Simulation summary

PBE0-D3(BJ) on r²SCAN+rVV10 geometries gives the reaction Al-O + NH3 → Al-NH2 + H-O of one molecule with one Al-O bond in Al3O3N glass (O bound to 3 Al is displaced from Al with 3 O and 1 N ligands, at a single representative 1.77 Å bond forming Al–O–Al angles of 112° and 114°) (remark: barely checked against measurements; a learned potential made the glass; other bonds change too; probably about 0.2 eV too low, to judge by coupled cluster on molecules; the search is unsure in glasses with a metal; the attacked bond doesn't fully break; a higher saddle may lie on the way) a ΔE‡ (relative to the separated gas molecule and glass) of 2.98 eV.
DFT-HSE06 predicts that a Ge–Fe defect pair (Ge_Ga–Fe_Ga) in hexagonal GaN (charge 0, spin 2, about C1 symmetry, nucleus: Fe with 4 N at 2.02 to 2.10 Å, part of the defect and with the most spin) (remark: transition-metal guests' couplings missed their lab check; the orbital term is left out, and may be large) has a principal value of A(⁵⁷Fe) closest to zero of -2.82 MHz, a ⁵⁷Fe hyperfine coupling constant A_2 (principal values A_1, A_2, A_3 in order of magnitude) of -17.9 MHz, a largest-magnitude principal component of A(⁵⁷Fe) of -21.7 MHz and a ⁵⁷Fe Fermi contact hyperfine term due to core spin polarization of -29.5 MHz.
LAK on r²SCAN geometries gives MgZnO2 (Pmc21) with Sn on 12.5% of the Zn sites (2.6×10²¹ cm⁻³) (ordered alloy, periodic array of neutral dopants, at the undoped r2SCAN lattice, no spin-orbit coupling) (remark: not checked against measurements; the host is distorted throughout the cell) a conduction band velocity normalized to the undoped band's at the level one electron per dopant would reach (corrected for the dopant array's band folding) of 0.78, a retained spectral weight (unfolded conduction band, at the level for 1 electron/dopant) of 74 %, a Sn character of the conduction band at the Fermi level corresponding to one electron per dopant of 10 % and a site-projected conduction-band weight (replaced atom, before doping, at the level reached with one electron per dopant) of 4.0 %.
PBEsol ΔSCF on r²SCAN+rVV10 geometries predicts that a surface Hf atom (bonded to 6 O and H; 1.0 Å below the adsorbate-free surface's top heavy atom) beside reacted SiH3(NiPr2) (split into C6H16NSi (on Hf and O) and H (on Hf)) on pristine monoclinic HfO2(001) (at a coverage of 0.95/nm²) (remark: its lab check passed, but had no case like this; the surface is metastable, as it has a lower form; its calibration, in a metal, may not carry over; other products may be lower; less sure for a transition metal in a compound) has a Hf 4f7/2 binding energy (referenced to the vacuum level of the adsorbate-free surface, calibrated to one measured line) of 21.53 eV.
r²SCAN+rVV10 on rescaled rev-vdW-DF2 geometries predicts that F migration toward the surface in the Al-terminated γ-TiAl(110) slab (indices of the four-atom cell, the most weakly bound atom of an adsorbed layer of 10.2 F atoms/nm² (7 per cell), with the others left on the surface, from its most stable site up to 2.15 Å deep to that on the surface) (remark: not checked against measurements; the slab may have a lower magnetic state; metastable, as a structure with another adatom moved lies lower; a lower route may have been missed; not the effective barrier, as the route passes a lower minimum that would trap the atom) has an E_TS − E_IS without zero-point energy of 0.07 eV.
CCSD(T)//ωB97X-D3(BJ) predicts that the gas-phase dissociation Zr(allyl)Cl3 → Zr(allyl)Cl2 + Cl (remark: not checked against measurements) has a bond dissociation energy at 0 K of 4.42 eV.
ωB97M-V//ωB97X-D3(BJ) predicts that gaseous Fe(CO)4(N2) (name: tetracarbonyl(dinitrogen)iron) has a Fe 3d component of the MO hosting the attached electron after dissociation of the anion of 51 %, a C 2p component of the MO hosting the attached electron after dissociation of the anion of 26 %, an O 2p component of the MO hosting the attached electron after dissociation of the anion of 17 % and a square root of the mean-square radius of the fragmented anion's excess-electron orbital of 1.6 angstrom.
PBEsol ΔSCF on HSE06 geometries predicts that an added F atom (bonded to 1 Si at 1.65 Å; 0.6 Å into the Si from the interface) at an N vacancy with added 2 F (charge +1; 0.2 Å into the Si from the interface) in a stack of Si3N4/Si(001) (remark: atoms' shifts narrowly missed their lab check; one small model of the interface) has a F 1s BE (vs. Si VBM, calibrated to one measured peak) of 685.94 eV.
DFT-r2SCAN gives a vacancy–Ga defect pair (Vac_N–Ga_Al) in w-AlN (charge +3, atom: N with 1 Ga at 1.86 Å and 3 Al at 1.89 to 1.93 Å, 1.9 Å from the defect) a ground-state partial charge on nitrogen from Bader analysis of -2.12 e and a Bader charge difference Δq of N (defective minus pristine crystal) of 0.29 e.
optB88-vdW//rev-vdW-DF2 gives the dissociation of surface-bound SiClN(C(CH3)(NCH3))(CH3) into surface-bound SiN(C(CH3)(NCH3))(CH3) and Cl on Sc/Si-terminated ScSi(010) (axes c < a < b) (remark: the same calculation in rev-vdW-DF2 missed its lab check; no saddle was found on the path) an activation energy along the proposed path, from the adsorbed reactant of 0.00 eV.
rev-vdW-DF2 gives the band of the symmetric C-H stretch of CH3 bonded to Si (2 modes per cell) at the reacting site after the step O-H* + SiMe3(NEt2) → O-SiMe2(NEt2)* + CH4 on amorphous SiO2 with 4.1 OH per nm² (1.5 nm² cell) (remark: such values missed their lab check in r2SCAN+rVV10; one small patch, and a learned potential made the glass; the product may have lower forms) an intensity-weighted mean harmonic frequency of 2941 1/cm.
DFT-r2SCAN predicts that an In atom (bonded to 5 O; to 6 O without the defect; 2.36 Å from the defect) at an O vacancy with one H 3.1 Å away (charge -1; as H on metal; the missing O was bonded to 3 In; the metals nearest to the vacant site are In at 1.5 Å, In at 2.1 Å, In at 2.4 Å, Zn at 2.4 Å and In at 3.6 Å) in amorphous oxide of In and Zn in the atomic ratio 2:1 (remark: such values missed their lab check, which had only other elements; a learned potential made the glass; it may ionize in a larger cell; metals trap two of the electrons, and in HSE06 such forms are almost never as stable as charge +1; includes a lasting rearrangement of the glass) has a C_Q(¹¹⁵In) of -373 MHz and an asymmetry parameter η of the electric field gradient tensor of 0.33.
ωB97M-V/SMD//B3LYP-D4 gives bond-breaking attack by aqueous HF, with H3O⁺ present, on the Ti–O bond of the Ti-silicate model cluster Ti(OH)3–OSi(OH)3 (explicit solvation by 3 extra waters, 1 molar etchant in preassociated form, bond from metal to entering group formed first) (remark: this method missed its lab check; a structure keeps a stray imaginary mode; includes the metal's uptake of water; the metal may hold too few waters; forms with a further bridge, which can be much lower, were left out) a ΔG of TS2 vs. separated reactants (H transfer, 25 °C) of -42.6 kJ mol⁻¹.
harmonic transition-state theory on rev-vdW-DF2 predicts that the elementary step cyclo[CH(SiI)CHCHCHCH]* → (Cp)* + SiI* on Mo/Si-terminated (110) tetragonal MoSi2 (remark: this method missed its lab check on barriers; the saddle has no imaginary mode on a rigid slab; the barrier may be too low, as DFT didn't follow the whole path; a much lower path may exist) has a log10 of the forward rate constant in s⁻¹ at 200 °C of 0.8, a log10 of the forward rate constant in s⁻¹ at 300 °C of 3.2, a log10 of the forward rate constant in s⁻¹ at 400 °C of 4.8 and a log10 of the reverse rate constant in s⁻¹ at 300 °C, per site at unit coverages of 5.4.
r²SCAN+rVV10 on r²SCAN geometries predicts that brittle cleavage along a (0001) sheet of Al solutes occupying Ru lattice sites in Ru in No. 194 (Al coverage of the plane 15.79 atoms nm⁻² or 1 per primitive 1×1 cell, no net cell charge, cleavage through a 2.13 Å interlayer gap) (remark: not checked against measurements) has a change in rigid work of separation per Al atom relative to the pure crystal of -0.35 eV, a maximum traction under rigid separation (estimated at the r2SCAN peak-traction opening) of 39.8 GPa and a relative change in cohesive strength vs. the pure crystal (estimated at the r2SCAN peak-stress separation) of -3.1 %.
DFT-r2SCAN gives an O vacancy near the interface of Hf0.5Zr0.5O2/SiO2 on Si(001) (2.7 Å into the amorphous Hf0.5Zr0.5O2 from interface 2, the first interface of SiO2 with Hf0.5Zr0.5O2, at a site bonded to 1 Hf + 2 Zr) (remark: one site in one model; shallow levels aren't counted; includes a wider rearrangement of the stack; a lower structure may be missing) a thermodynamically stable charge state with the Fermi level at the Si valence band maximum of 2 e and a stable charge state with the Fermi level at the conduction band minimum of Si of 0.00 e.
r²SCAN + Landauer transport predicts that tungsten incorporated on aluminum sites at the Σ9 symmetric tilt GB (plane (221), rotation axis [1-10]) in CsCl-type RuAl (solute coverage 1.25 atoms/nm²) (remark: this method missed its lab check on pure metals' clean boundaries; the solute hardly binds there; the solute's site lies off the boundary plane; may not be converged) has an increase in resistance-area product over the clean boundary of 0.11 fΩ m², a RA of 0.960 fΩ m², a mean electron reflection probability of 57.0 % and a specific Landauer conductance (per unit area) of 0.5931 ×10¹⁵ S/m².
HSE06 + one-dimensional multiphonon theory gives a F–S defect pair (F_i–S_Ge) in diamond-cubic Ge (overall spin moment 1 μB when the defect charge is 0, 0 μB when it is -1) (remark: one charge is never the lowest (negative U); it has rearranged away from the named sites; one vibration describes it poorly; from an extrapolated curve; such values missed their lab check badly, and real capture can be far faster) a direct MPE hole capture cross section at room temperature (initial charge -1) of 1.3e-14 cm², a direct MPE hole capture cross section at 150 K (initial charge -1) of 1.5e-14 cm², a direct MPE hole capture cross section at 450 K (initial charge -1) of 9.7e-15 cm², a hole capture coefficient C_p at room temperature by direct multiphonon capture, initial charge state -1 of 2.4e-07 cm³/s and a local Arrhenius activation energy of the cross-section for capturing a hole at charge -1, near 300 K of -0.01 eV.
rev-vdW-DF2 predicts that the reaction Rh(hfac)(CO)2* → Rh(CO)2* + hfac* on Rh(211) precovered with 4.5 Si per nm² (1.78 nm² cell, hfac: hexafluoroacetylacetonate) (remark: this method missed its lab check on clean surfaces' barriers; DFT didn't follow the whole path; it binds differently on the clean surface; the clean surface's value is doubtful) has a difference in gas-referenced transition-state energy between the covered and clean surfaces (covered − clean) of 0.42 eV.
PBEsol on r²SCAN geometries predicts that a W vacancy (in the electrode's outer plane that the polarization points towards; nearest its centre are O at 1.4 Å, W at 2.2 Å and O at 2.3 Å) in a stack of orthorhombic Hf0.5Zr0.5O2 between W(001) electrodes with 6.0 more O per nm² (remark: atoms' shifts narrowly missed their lab check; one small model of the interface; the stack has a lower, rebuilt form; includes a wider rearrangement of the stack; atoms move off their sites) has an initial-state O 1s binding energy shift due to the defect, for a single atom 1.4 Å from the defect centre of -0.14 eV, an initial-state W 4f binding energy shift due to the defect, for a single atom 2.2 Å from the defect centre of 0.40 eV, an initial-state O 1s binding energy shift due to the defect, for a single atom 2.3 Å from the defect centre of -0.43 eV, an initial-state W 4f binding energy shift due to the defect, for a single atom 2.6 Å from the defect centre of 0.08 eV, an initial-state W 4f binding energy shift due to the defect, for a single atom 2.7 Å from the defect centre of 0.00 eV and an initial-state W 4f binding energy shift due to the defect, for a single atom 2.9 Å from the defect centre of 0.48 eV.
r²SCAN+rVV10 predicts that one He atom in amorphous GeO2 (at one cell's bottleneck, in a ring of 6 Ge and 6 O atoms, centred 2.1 Å from the nearest atom of the undisturbed glass, closest contact He to O 2.43 Å, at the transition state) (remark: a learned potential made the glass) has an atoms-in-molecules (AIM) charge on helium of -0.02 e, a largest single-atom displacement of the glass network of 0.43 angstrom and a glass strain energy of 0.07 eV.
RPBE gives BeSe in No. 216 ((111)[1-10] shear loading, all other σ_ij = 0) a true shear stress at a shear strain of 1.4% of 0.62 GPa, a true shear stress at a shear strain of 3.5% of 1.54 GPa, a true shear stress at a shear strain of 7% of 3.02 GPa, a true shear stress at a shear strain of 10.5% of 4.40 GPa, a true shear stress at a shear strain of 14% of 5.65 GPa and a true shear stress at a shear strain of 17.5% of 6.73 GPa.
DFT-r2SCAN gives Si diffusion along the coincidence interface of Cu(111) with β-Si3N4(0001) (periodic interface cell with 9:1 surface cells, 0° between the lattices, Si3N4 strain -0.3% × -0.3%) (remark: this method missed its lab check; an idealized interface) a ΔE_seg (reference: most stable solute site in bulk Cu, negative = segregation favored) of -0.28 eV.
ωB97M-V/SMD//B3LYP-D4 gives the hydrolysis of the Ge-H bond of Ge(SiH3)3-H (a cluster model of SiGe) by water assisted by H3PO4 in aqueous solution (direct reaction in 1 M etchant without forming an adduct, 3 extra explicit solvent waters) (remark: this method missed its lab check; ωB97M-V's barriers for Ge and SiGe are far above those from measured etch rates) a gas-phase electronic contribution to the activation free energy at 25 °C of 66.1 kJ mol⁻¹, an implicit-solvent correction to the activation free energy at 25 °C of 32.3 kJ mol⁻¹, a zero-point component ΔE_ZPE of the Gibbs activation energy at 25 °C of -3.2 kJ mol⁻¹, a thermal enthalpy term ΔH‡_therm of the Gibbs energy of activation at 25 °C of 1.2 kJ mol⁻¹ and an entropic barrier −TΔS‡ at 25 °C of 53.9 kJ mol⁻¹.